First-principles data

Mg4Ag5Cd in P4/mmm | r²SCAN | net moment: 0.00 μB per atom
ScV2O6 in Cm | r2SCAN+U | largest atomic moment: 0.70 μB | magnetisation: 0.00 T | lead of parallel spins over the best other order: -19 meV per magnetic atom
TmZrNi8As4 in Cmmm | r²SCAN | density: 9.13 g/cm³ | states at Fermi level: 0.74 per eV per atom
GdBiO3 in R-3 | r2SCAN, with HSE06's ε∞ | highest vibration at Γ, with the longitudinal shift: 611 cm⁻¹
Rh4Ge3Sb in Pm | r²SCAN | shear modulus: 71 GPa | Young's modulus: 187 GPa
Ni2HfSb in P6_3/mmc | r2SCAN+rVV10 | density: 11.27 g/cm³ | energy above competing phases: 32 meV/atom | cohesive energy: 5.38 eV/atom | states at Fermi level: 0.66 per eV per atom
K2SrCdSb2 in Pmc2_1 | r²SCAN | volume: 33.9 Å³ per atom
HZO in P2_1/c, Mn_Hf center | r2SCAN, against HSE06's band edges | defect's donor level, below the conduction-band bottom: 5.30 eV | defect's acceptor level, above the valence-band top: 2.36 eV | defect's deepest level, from the nearer band edge: 2.42 eV
Cu3PSe2S2 in Pmn2_1, Co_Cu center | the study of a defect (r2SCAN, against HSE06's band edges) | defect's formation energy in mid-gap, under the growth that favours it: 0.99 eV | defect's formation energy in mid-gap on its cheapest site, under the growth that favours it: 0.99 eV
NiAuIn2 in Fm-3m | RPBE (remark: on (111)) | potential of zero charge in RPBE: -0.45 V | double layer's capacitance in RPBE: 16.1 μF/cm²
SiPN3 in P2_1 | r2SCAN+rVV10 | energy of formation: -0.86 eV per atom
PbSn7 in P-43m | r²SCAN | energy of formation: 0.04 eV per atom
Ti2VPd in Fm-3m, (111) face | r²SCAN | work function: 3.59 eV
NiAs-type TiSb in P63/mmc, (10-12) surface | PBEsol | work function: 4.16 eV
ZrWO4 in P-1 | r2SCAN+rVV10 | shear modulus: 93 GPa | Young's modulus: 243 GPa
Cu2ZnSiSeS3 in Cm, neutral Va_Cu center | r²SCAN | change of the net moment by a vacancy: 0.00 μB
HfZrZnN in Cmcm | r²SCAN | density: 9.48 g/cm³ | energy above competing phases: 72 meV/atom | cohesive energy: 5.70 eV/atom | states at Fermi level: 0.42 per eV per atom
CoNi2AlSi5 in C2/c | r²SCAN | shear modulus: 80 GPa | Young's modulus: 208 GPa
Ti2MoIn in P4/mmm | r²SCAN | elongation of the equilibrium shape: 1 | flatness of the equilibrium shape: 1.2 | share of the equilibrium shape on its main form of face: 23 % | mean surface energy of the equilibrium shape: 2.01 J/m² | formation energy of a 5 nm particle: -0.016 eV per atom | sphericity of the equilibrium shape: 0.95
perovskite CaTcO3 | r²SCAN | shear modulus: 91 GPa | Young's modulus: 236 GPa
YTa3N6 in P2_1/m, Na_i center | r²SCAN (remark: may include the filling of a band, with the framework broken) | binding energy of one added Na atom: -2.79 eV
Ta6W3Re in P21/m | r²SCAN | density: 17.94 g/cm³ | energy above competing phases: 23 meV/atom | cohesive energy: 8.08 eV/atom | states at Fermi level: 0.74 per eV per atom
beta-zinc oxalate | r²SCAN | net moment: 0.00 μB per atom
Ta3C2 in P-3m1 | r²SCAN | surface energy of the lowest termination of the easiest face: 2.46 J/m² | work function of the lowest termination of the easiest face: 4.84 eV